Computed values

| Compound | Method | Energy gap at the r²SCANh level [eV] | r²SCANh direct–fundamental gap difference [eV] |
|---|---|---|---|
| zircon gadolinium orthovanadate | r²SCANh | 4.24 | 0.00 |